Computed values

* orthorhombic ZnGeN2, +4.5% [001]/[010] shear strain: PBE+D3(BJ) hole mass (harmonic mean over directions) 0.442 m_e, energy relative to the unstrained cell 6.046 meV/atom, shear stress 3.685 GPa
* Al4AsSb3 [Cm], -0.75% biaxial strain in the (010) plane: PBEsol hole mass (harmonic mean over directions) 0.193 m_e, energy relative to the unstrained cell 1.165 meV/atom, mean in-plane stress, positive in tension -0.874 GPa
* β-BiAsO4, under biaxial strain of +1% in the (001) plane: AM05 hole mass (harmonic mean over directions) 1.019 m_e
* Pb2HfTiO6 [Imm2]: PBEsol hole mass (harmonic mean over directions) 0.493 m_e
* LaYO3 [P3m1]: PBEsol (remark: doubtful) hole mass (harmonic mean over directions) 3.903 m_e
* GeBiSbTe4, nanosheet: WC hole mass (harmonic mean over directions) 0.432 m_e
* scandium thallium sulfide (ScTlS2) [P63/mmc]: PBEsol hole mass (harmonic mean over directions) 0.304 m_e
* ordered In0.2Ga0.8As [I-4]: PBEsol (remark: doubtful: the gap is so narrow that the bands may be inverted) hole mass (harmonic mean over directions) 0.041 m_e
* ordered YIn0.5Ga0.5O3 [P-3m1]: PBEsol (remark: doubtful) hole mass (harmonic mean over directions) 3.972 m_e
* bismuth aluminum oxide (BiAlO3) [P63/mmc], at the lattice parameters of LuAlO3: PBE+D3(BJ) hole mass (harmonic mean over directions) 1.219 m_e
* willemite-II Si3N4: PBE (remark: doubtful) hole mass (harmonic mean over directions) 1.354 m_e
* ordered Mg0.5Zn0.5Se [P3m1], uniaxial [11-20] strain of +2.25%: PBE hole mass (harmonic mean over directions) 0.348 m_e, energy relative to the unstrained cell 2.045 meV/atom, uniaxial stress, positive in tension 1.173 GPa
* B2Te5 [I4/m]: PBEsol hole mass (harmonic mean over directions) 0.294 m_e, shear modulus (Hill average) 25.15 GPa, Young's modulus (Hill average) 57.92 GPa, elastic constant C11 60.68 GPa, elastic constant C12 -4.75 GPa
* tin zirconium oxide (SnZrO3) [Pm-3m], at the lattice parameters of PbZrO3: SCAN hole mass (harmonic mean over directions) 0.416 m_e, shear modulus (Hill average) 79.10 GPa, Young's modulus (Hill average) 205.3 GPa, elastic constant C11 325.1 GPa, elastic constant C12 91.28 GPa
* silver copper bromide (AgCu2Br3) [I-4m2]: GFN1-xTB (tight binding) hole mass (harmonic mean over directions) 2.583 m_e, shear modulus (Hill average) 8.59 GPa, Young's modulus (Hill average) 24.27 GPa, elastic constant C11 59.49 GPa, elastic constant C12 34.19 GPa
* ordered W0.5Mo0.5S1.75Se0.25 [P3m1]: PBEsol hole mass (harmonic mean over directions) 0.833 m_e
* Sc2GeSiO7 [Cm]: r2SCAN (remark: doubtful) hole mass (harmonic mean over directions) 2.920 m_e
* cesium iron sulfide (CsFeS2) [Immm], uniaxial [010] strain of +1%: PBE (remark: doubtful: it relaxed to a cell whose proportions differ from the given one's by over 8%) hole mass (harmonic mean over directions) 1.861 m_e, largest spin moment on one atom 2.692 μB, energy relative to the unstrained cell 0.276 meV/atom, uniaxial stress, positive in tension 0.291 GPa
* ordered Cs0.5Rb0.5PbI3 [P4/mmm]: PBE hole mass (harmonic mean over directions) 0.119 m_e
* ordered SnSr0.5Ca0.5Ti2O6 [I4/mmm]: LDA hole mass (harmonic mean over directions) 0.893 m_e
* ordered WSe1.25Te0.75 [P3m1]: GLLB-SC hole mass (harmonic mean over directions) 1.135 m_e
* ordered Ge0.75Si0.25O2 [R-3], uniaxial strain ∥ [1-100]: +1.6%, transverse dimensions constant: PBE+D3 hole mass (harmonic mean over directions) 0.729 m_e
* molybdenum tin sulfide (MoSnS4) [P-6m2]: r2SCAN+D3(BJ) (remark: doubtful: the gap is so narrow that the bands may be inverted) hole mass (harmonic mean over directions) 0.933 m_e
* B6N5As [Cm]: GFN1-xTB (tight binding) (remark: doubtful) hole mass (harmonic mean over directions) 0.533 m_e
* Ge2HfSiN4O2 [P1], uniaxial [010] strain of +2%: RPBE hole mass (harmonic mean over directions) 3.147 m_e
* ordered In0.25Ga0.75Se [Cm], uniaxial strain ∥ [100]: +2.25%, transverse dimensions constant: PBE+D3 hole mass (harmonic mean over directions) 0.227 m_e
* calcite-type SrCO3, uniaxial [1-100] strain of -1.5%: PBEsol (remark: doubtful) hole mass (harmonic mean over directions) 2.413 m_e
* Pb3ZnS3Se [Pm]: PBEsol hole mass (harmonic mean over directions) 0.616 m_e
* HfGeTi2O8 [Pmm2], under biaxial strain of -2% in the (001) plane: rev-vdW-DF2 hole mass (harmonic mean over directions) 2.230 m_e
* ZnSO4 [I-4]: PBE (remark: doubtful) hole mass (harmonic mean over directions) 3.456 m_e
* GeSSe [P3m1]: r2SCAN (remark: doubtful: the gap is so narrow that the bands may be inverted) hole mass (harmonic mean over directions) 0.490 m_e
* AsI3, nanosheet: LDA hole mass (harmonic mean over directions) 0.740 m_e